Calculations on Al2ScLaO6 (space group I-42m) (cell parameters taken from LaYAl2O6) with GGA-PBEsol yield a mean nearest-neighbour distance of 1.993 Å and an avg. NN distance at the Sc site (8 neighbors) of 2.407 Å. With GGA-PBEsol, we obtain for Ni7Fe3Mn2 (space group Fmmm) (ε_biax = +1% in the (001) plane, all other strains zero) a mean nearest-neighbour distance of 2.475 Å, a shortest bond length from Mn to its first coordination sphere of 2.499 Å and a maximum first-shell Mn–neighbour separation r_max of 2.557 Å. Calculations on LaGdO3 (space group P3m1) (+2% biaxial strain in the (0001) plane, other dimensions held) with GGA-PBE yield a mean nearest-neighbour distance of 2.379 Å, a shortest bond length from La to its first coordination sphere of 2.396 Å and a maximum first-shell La–neighbour separation r_max of 2.659 Å. With GGA-PBEsol, we obtain for Sn2GeTe3 (space group P-3m1) (under +2.4% shear between [1-100] and [0001]) a mean nearest-neighbour distance of 3.018 Å, a shortest bond length from Ge to its first coordination sphere of 2.948 Å and a maximum first-shell Ge–neighbour separation r_max of 2.992 Å.